[RPBE//r2SCAN+rVV10] initially bare Ag(111), after adsorbing 4.6 H per nm², 0.86 nm² cell (remark: r2SCAN+rVV10 missed its lab check on level shifts): vacuum level relative to the Fermi level = 4.42 eV, ΔWF vs. unmodified surface = 0.16 eV
[DFT-r2SCAN] Al3Ir (P63/mmc), free-standing 0.45 nm diameter [0001] nanowire, 8 atoms per repeat, as Al6Ir2 (remark: this method missed its lab check on elements' work functions; partly reconstructed from the ideal cut; magnetic here, unlike the bulk, perhaps spuriously): workfunction ϕ = 4.19 eV
[DFT-r2SCAN] Cu3Al (No. 59), freestanding 0.49-nm-diameter nanowire oriented along the [001] direction, repeat unit Al2Cu5 (7 atoms), axes chosen so that a is shorter than b (remark: this method missed its lab check on elements' work functions; partly reconstructed from the ideal cut; magnetic here, unlike the bulk, perhaps spuriously): workfunction ϕ = 4.21 eV
[DFT-PBEsol] Co (cobalt) (No. 194), unsupported 3.96-nm-thick nanosheet with (0001) faces, made, 20-layer slab (remark: this method missed its lab check on elements' work functions): workfunction ϕ = 5.12 eV
[rev-vdW-DF2//r2SCAN+rVV10] I/Rh(100) with 0.9 I atoms nm⁻² adsorbed on the originally clean surface, 1.15 nm² supercell (remark: r2SCAN+rVV10 missed its lab check on level shifts): vacuum level relative to the Fermi level = 5.06 eV, ΔWF vs. unmodified surface = -0.31 eV
[DFT-r2SCAN] W2N (ditungsten nitride) (No. 141), unsupported 0.79-nm-thick nanosheet with (001) faces, made, 12 atomic layers, W termination top and bottom, bulk-truncated d12(W–N) = 0.14 Å (remark: this method missed its lab check on elements' work functions): workfunction ϕ = 3.77 eV
[PBEsol on rescaled r2SCAN geometries] HfSi2 (Cmcm), free-standing 1.82 nm thick (001) film, 10 atomic layers (remark: this method missed its lab check on elements' work functions): workfunction ϕ = 4.38 eV
[RPBE on rescaled r2SCAN geometries] NbP (I41md), free-standing 0.67 nm thick (100) film, 4 atomic layers, with 2.6 O atoms/nm² adsorbed in an ordered layer on the top face (remark: this method missed its lab check on elements' work functions): average work function of the top and bottom surfaces = 4.62 eV
[DFT-r2SCAN] CoSi2 (cobalt disilicide) (No. 225), unsupported 1.13-nm-thick nanosheet with (110) faces, made, 6-atomic-layer slab, ordered Cl adsorption on the top side at a coverage of 5 × 10¹⁴ atoms/cm² (remark: this method missed its lab check on elements' work functions): average work function of the top and bottom surfaces = 4.97 eV
[DFT-r2SCAN] RhSi (rhodium silicide) (No. 62), unsupported 0.77-nm-thick nanosheet with (010) faces, made, 5-layer slab (remark: this method missed its lab check on elements' work functions; magnetic here, unlike the bulk, perhaps spuriously): workfunction ϕ = 4.84 eV
[PBEsol on rescaled r2SCAN geometries] MoP (molybdenum phosphide) (No. 187), unsupported 0.84-nm-thick nanosheet with (10-10) faces, made, thickness: 6 atomic layers, termination: asymmetric (P on top), adsorbate: O (ordered, top side only), coverage: 9.7 atoms/nm² (remark: this method missed its lab check on elements' work functions): average work function of the top and bottom surfaces = 5.60 eV
[PBEsol on rescaled r2SCAN geometries] Ru2Al3 (No. 139), unsupported 1.43-nm-thick nanosheet with (001) faces, made, 10 atomic layers, Al termination top and bottom, bulk-truncated d12(Al–Ru) = 1.26 Å (remark: this method missed its lab check on elements' work functions): workfunction ϕ = 3.35 eV
[DFT-r2SCAN] Nb (niobium) (No. 229), freestanding 2.05-nm-diameter nanowire oriented along the [100] direction, 60 atoms per period (remark: this method missed its lab check on elements' work functions): workfunction ϕ = 3.97 eV
[r2SCAN+rVV10] O/Au(111) with 13.7 O atoms nm⁻² adsorbed on the originally clean surface, 0.87 nm² supercell (remark: a rebuilt layer, which a real surface needn't reach; this method missed its lab check on level shifts): vacuum level relative to the Fermi level = 6.36 eV, ΔWF vs. unmodified surface = 1.09 eV
[PBEsol on rescaled r2SCAN geometries] CuAl2 (I4/mcm), free-standing 0.99 nm thick (110) film, 9 atomic layers, both faces Al-terminated and cut 1.35 Å above the next Al layer, with 4.9 Cl atoms/nm² adsorbed in an ordered layer on the top face (remark: this method missed its lab check on elements' work functions): average work function of the top and bottom surfaces = 4.44 eV
[rev-vdW-DF2//r2SCAN+rVV10] S/Ir(100) with 6.8 S atoms nm⁻² adsorbed on the originally clean surface, 1.18 nm² supercell (remark: r2SCAN+rVV10 missed its lab check on level shifts): vacuum level relative to the Fermi level = 5.03 eV, ΔWF vs. unmodified surface = -0.78 eV
[DFT-r2SCAN] AuAl2 (purple plague) (No. 225), unsupported 2.97-nm-thick nanosheet with (110) faces, made, 14-layer slab (remark: this method missed its lab check on elements' work functions): workfunction ϕ = 4.62 eV
[RPBE on rescaled r2SCAN geometries] Ni2Al3 (No. 164), unsupported 1.11-nm-thick nanosheet with (10-10) faces, made, 10 atomic layers, symmetric Al termination (remark: this method missed its lab check on elements' work functions): workfunction ϕ = 3.92 eV
[PBEsol on rescaled r2SCAN geometries] OsSi (osmium monosilicide) (No. 221), unsupported 0.42-nm-thick nanosheet with (110) faces, made, 2-layer slab (remark: this method missed its lab check on elements' work functions): workfunction ϕ = 5.22 eV
[rev-vdW-DF2//r2SCAN+rVV10] Br/Al(100) with 0.8 Br atoms nm⁻² adsorbed on the originally clean surface, 1.27 nm² supercell (remark: r2SCAN+rVV10 missed its lab check on level shifts): vacuum level relative to the Fermi level = 4.50 eV, ΔWF vs. unmodified surface = 0.06 eV
[rev-vdW-DF2] adlayer of Cp on Al-terminated D023-ZrAl3(110), supercell area of 2.45 nm²: work function at an adsorbate density of 0.4 nm⁻² = 4.11 eV, average QTAIM (Bader) charge per adsorbate at 0.4 nm⁻² = -0.78 e, work function at an adsorbate density of 0.8 nm⁻² = 4.02 eV, average QTAIM (Bader) charge per adsorbate at 0.8 nm⁻² = -0.79 e, work function at an adsorbate density of 2.0 nm⁻² = 3.98 eV, average QTAIM (Bader) charge per adsorbate at 2.0 nm⁻² = -0.79 e
[rev-vdW-DF2] an adlayer of N(CH3)2 on Al/Ru-terminated RuAl(110), 1.01 nm² cell (remark: the surface itself rearranges; a forced packing, past saturation): work function at an adsorbate density of 6.9 nm⁻² = 3.34 eV, average QTAIM (Bader) charge per adsorbate at 6.9 nm⁻² = -0.53 e
[PBEsol on rescaled r2SCAN geometries] MoSi2 (I4/mmm), free-standing 1.13 nm thick (110) film, 5 atomic layers, with 5.6 Cl atoms/nm² adsorbed in an ordered layer on the top face (remark: this method missed its lab check on elements' work functions): average work function of the top and bottom surfaces = 5.12 eV
[RPBE on rescaled r2SCAN geometries] Al3Ti (I4/mmm), free-standing 1.58 nm diameter [100] nanowire, D022 structure, 48 atoms per repeat, as Al36Ti12 (remark: this method missed its lab check on elements' work functions): workfunction ϕ = 3.95 eV